[PBEsol] (001)-stacked superlattice of SrO and BaO, both in the sodium chloride structure, 1/1 cation-layer stacking, stress-free (remark: not checked against measurements): energy relative to 0.5 rock-salt SrO + 0.5 rock-salt BaO = 90.6 meV per formula unit